formula; system; functional; remark; result
GeS2 with an amorphous structure; reaction S-S + HCl → S-Cl + H-S of one molecule with one S-S bond, at one typical 2.06 Å bond, attacked S bonded to 1 S and 1 Ge, leaving S bonded to 1 S and 1 Ge at 100° to the bond; r2SCAN+rVV10; "a learned potential made the glass; the molecule splits at another bond first"; reaction-energy zero-point correction ΔZPE (free gas and pristine glass as reference) 0.07 eV
La2O3 with an amorphous structure; reaction La-O + CH3OH → La-OCH3 + H-O of one molecule with one La-O bond, one typical site with d(La–O) = 2.41 Å, CN(attacked La) = 6 O, CN(leaving O) = 4 La, ∠La–O–La = 95°, 98° and 110° to this bond; r2SCAN+rVV10; "a learned potential made the glass; other bonds change too; the molecule falls apart with no barrier; the attacked bond doesn't fully break; the search may have missed a lower form"; reaction-energy zero-point correction ΔZPE (free gas and pristine glass as reference) 0.12 eV
hydroxylated anatase TiO2(001), with 4.7 terminal OH per nm²; reaction O-H* + SiH(NMe2)3 → O-SiH(NMe2)2* + HNMe2 (first ligand exchange), 1.28 nm² cell; r2SCAN+rVV10; -; zero-point energy correction to the reaction energy from the separated reactants to the separated products 0.01 eV
Si (001) 2x1 (clean surface); reaction H2O(g) → OH* + H* (dissociative adsorption) at facing atoms of two dimer rows (bare Si and bare Si), lateral cell size 2.36 nm²; r2SCAN+rVV10; a state with two lone dangling bonds may have a lower, spin-polarized form; zero-point correction to the energy of reaction, from isolated reactants to the product 0.03 eV
α-cristobalite SiO2(101) with 4.9 single silanols per nm²; "reaction O-SiH3* + OH → O-SiH2(OH)* + H (ligand's substitution by a radical; following O-H* + SiH3(NiPr2) → O-SiH3* + HNiPr2; the grafted Si is bonded to one O of the surface), 1.63 nm² cell"; r2SCAN+rVV10; -; zero-point energy correction to the reaction energy (separated reactants to separated products) -0.03 eV
unpassivated GaAs(110) surface; etch step F2(g) → F (on 1 As) + F (on 1 Ga) (F2 breaking its F-F bond), 1.35 nm² slab model; r2SCAN+rVV10; -; vibrational zero-point correction to the product energy with respect to the infinitely separated reactants 0.04 eV
LiF surface with (100) orientation; ligand transfer F* + BF2Cl → Cl* + BF3, which hands Cl to a top Li atom (originally bonded to 5 F), A = 1.18 nm² per surface cell; r2SCAN+rVV10; the product has a lower form; zero-point energy correction to the reaction energy, from separated reactants to separated products 0.05 eV
clean Y2O3(111) slab with the bixbyite structure; ligand transfer O* + PCl3 → O-PCl2* + Cl*, which hands Cl to a top Y atom (originally bonded to 5 O), A = 1.94 nm² per surface cell; r2SCAN+rVV10; the ligand ends on another atom; zero-point contribution to the reaction energy, referenced to the separated reactants and taken to the product 0.04 eV
GaN(000-1):H; "reaction GaCl3(g) + H* → GaCl2* + HCl(g) (exchange with a surface group; the molecule's Cl atom bonds to the surface group's H atom, and the rest of the molecule stays on the surface) at a surface N atom, θ(H) = 3/4, in-plane cell area 1.05 nm²"; r2SCAN+rVV10; -; zero-point energy correction to the reaction energy from the separated reactants to the separated products -0.14 eV
fluorinated α-Al2O3(0001), with 5.1 terminal F and 5.1 bridging F per nm²; etch step *AlF2 + *O + HF(g) + H2O(g) → *AlF2-F + *O-H + H2O(g) (HF splitting its H-F bond over AlF2 and O, with H2O as the proton's relay), 1.37 nm² cell; r2SCAN+rVV10; "other bonds change too; the product isn't quite the equation's"; zero-point energy correction to the reaction energy from separated reactants to separated products 0.12 eV
H-Ge(111) surface with each top Ge atom singly terminated; etch step (*Ge)SiBr3 → *GeBr + SiBr2(g) (SiBr2 leaving), 1.25 nm² slab model; r2SCAN+rVV10; -; ΔE_ZPE to the separated products -0.05 eV
ScF3(100) at its fivefold site; ligand transfer F* + Zn(CH3)2 → CH3* + ZnF(CH3), which hands CH3 to a top Sc atom (originally bonded to 5 F), 1.62 nm² cell; r2SCAN+rVV10; the product has a lower form; zero-point energy correction to the reaction energy, from separated reactants to separated products -0.04 eV
β-Si3N4(0001) surface with 6.0 Cl atoms and 6.0 NH groups per nm²; etch step (*N)2(*NH)SiCl + HF(g) + NH3(g) → (*N)2SiClF + *NH2 + NH3(g) (HF breaking the Si-N back bond (to *NH), with NH3 as the proton's relay), 1.50 nm² slab model; r2SCAN+rVV10; "other bonds change too; the path runs on past a lower adduct"; zero-point energy correction to the reaction energy from separated reactants to separated products 0.13 eV
clean (110) face of SnO2 in the tetragonal rutile structure; "etch step *SnBr + HBr(g) → *SnBr-Br + H (on 1 O) (HBr splitting its H-Br bond; once the site has reacted with 1 HBr), 1.29 nm² slab model"; r2SCAN+rVV10; "other bonds change too; sensitive to the slab's thickness; the product isn't quite the equation's"; vibrational zero-point correction to the product energy with respect to the infinitely separated reactants 0.16 eV
AlN (000-1) surface, 2×2, Al adatoms, otherwise adsorbate-free; "reaction Si2H6(g) → SiH3* + SiH3* (dissociative adsorption; SiH3 goes to the N rest atom and SiH3 to the Al adatom) at an adatom and the nearest rest atom (bare Al and bare N), lateral cell area of 1.00 nm²"; r2SCAN+rVV10; -; ΔE_ZPE of the product state, referenced to the separated reactants 0.04 eV
amorphous MgAl2O4; reaction Mg-O + HF → Mg-F + H-O of one molecule with one Mg-O bond, at one 2.12 Å bond picked for a low product, with the attacked Mg bonded to 5 O, and the leaving O to 1 Al and 3 Mg at angles of 83°, 88° and 128° to the bond; r2SCAN+rVV10; "a learned potential made the glass; other bonds change too; the molecule falls apart with no barrier; the attacked bond doesn't fully break; includes a lasting rearrangement of the glass"; reaction-energy zero-point correction ΔZPE (free gas and pristine glass as reference) 0.13 eV
amorphous Si2N2O with 1.7 NH2, 3.4 OH and 3.4 NH per nm²; etch step (*N)(*O)2Si(NH2) + HF(g) + H2O(g) → (*N)(*O)SiF(NH2) + *OH + H2O(g) (HF breaking the Si-O back bond, with H2O as the proton's relay), at the Si that starts bonded to O at 1.63, O at 1.64, N at 1.71 and N at 1.72 Å, whose 1.63 Å bond breaks, 1.18 nm² cell; r2SCAN+rVV10; "its edge-sharing tetrahedra may be unusually reactive; one patch of a glass that a learned potential made; one site of one small amorphous model; the surface is metastable, as it has a lower form"; zero-point energy correction to the reaction energy from separated reactants to separated products 0.12 eV
H/4H-SiC(0001) at a coverage of one H on every surface Si site; "etch step (*C)SiF3 + HF(g) + H2O(g) → *CH + H2O(g) + SiF4(g) (HF breaking the last Si-C back bond, with H2O as the proton's relay; once the site has reacted with 2 HF), 0.98 nm² slab model"; r2SCAN+rVV10; "may include the relief of strain in an etched pit; on the hexagonally stacked one of this polytype's two terraces"; zero-point energy correction to the reaction energy from separated reactants to separated products 0.08 eV
otherwise clean InP(111)A-2×2; "reaction C(CH3)3* → H* + CH2C(CH3)2(g) (β-hydride elimination; the group's β H atom goes to the In atom that bore the alkyl) at two bonded surface atoms (In-C(CH3)3 and bare P), 1.80 nm² cell"; r2SCAN+rVV10; -; zero-point vibrational contribution to the energy of reaction to the separated products -0.17 eV
hydroxylated wurtzite ZnO(0001), with 5.6 bridging OH per nm²; "reaction O-H* + O-ZnMe* → (O)2Zn* + CH4 (later ligand exchange; following O-H* + ZnMe2 → O-ZnMe* + CH4; the grafted Zn is bonded to one O and one OH of the surface), 1.08 nm² cell"; r2SCAN+rVV10; "may be largely strain; the polar slab has an unscreened field"; ΔZPE (reactants → separated products) -0.02 eV
Ge(111) surface with its remaining dangling bonds terminated by H; reaction Br* + H* → HBr(g) (recombinative desorption) at two neighbouring top atoms (Ge-Br and Sn-H), lateral cell area of 1.25 nm²; r2SCAN+rVV10; -; zero-point vibrational contribution to the energy of reaction to the separated products -0.05 eV
fluorinated bixbyite In2O3(111), with 10.1 F per nm²; etch step *InF4 + HCl(g) → *InF4-Cl + H (on 1 F) (HCl splitting its H-Cl bond), 1.78 nm² slab model; r2SCAN+rVV10; "other bonds change too; the product isn't quite the equation's; the surface has many forms, and lower ones may exist"; vibrational zero-point correction to the product energy with respect to the infinitely separated reactants 0.08 eV
Zn2SiO4 with an amorphous structure; reaction Zn-O + H2 → Zn-H + H-O of one molecule with one Zn-O bond, at one typical 2.07 Å bond of the attacked ZnO5 unit, leaving-group O attached to 1 Si and 3 Zn, its other bonds at 96°, 117° and 121° to this one; r2SCAN+rVV10; "a learned potential made the glass; other bonds change too; reducing the cations instead may be far more favourable"; reaction-energy zero-point correction ΔZPE (free gas and pristine glass as reference) 0.23 eV
ZnSnO3 with an amorphous structure; reaction Zn-O + H2 → Zn-H + H-O of one molecule with one Zn-O bond, at a representative 2.07 Å Zn–O bond, attacked Zn coordinated by 4 O, leaving O by 3 Zn and 1 Sn at 80°, 109° and 125° to the bond; r2SCAN+rVV10; "a learned potential made the glass; other bonds change too; reducing the cations instead may be far more favourable; the energy may include a settling of the glass"; reaction-energy zero-point correction ΔZPE (free gas and pristine glass as reference) 0.21 eV